t-HfO2:La (P42/nmc) with 6.25% La on the cation sublattice and 1.56% charge-compensating V_O on the O sublattice, polar-phase (111) in-plane lattice, ε_∥ = -3%, this phase in its lowest-energy epitaxial orientation, single quasirandom Hf30La2O63 supercell by r2SCAN+rVV10 (remark: the tetragonal cell is distorted, and is tetragonal only on average) -> calculated density 10.381 g/cm3, effective polar phonon wavenumber 235 cm-1
Al0.75Sc0.25N (wurtzite), Zn content 2.08% and Hf content 2.08% of cation sites, zero external stress, random alloy modelled by one Al34Sc12HfZnN48 SQS by r2SCAN+rVV10 -> calculated density 3.620 g/cm3, effective polar phonon frequency perpendicular to c 618 cm-1, effective polar phonon frequency along c 510 cm-1